1. dissociation of adsorbed HI into adsorbed H and I on Mo(110) with 6.2 preadsorbed Br atoms per nm², A = 1.12 nm²: optB88-vdW//rev-vdW-DF2 (remark: the same calculation in rev-vdW-DF2 missed its lab check on clean surfaces' barriers; the saddle is mainly another motion than the bond's breaking) barrier height from the adsorbed reactant to the transition state 0.10 eV, transition-state energy relative to the separately adsorbed products 2.28 eV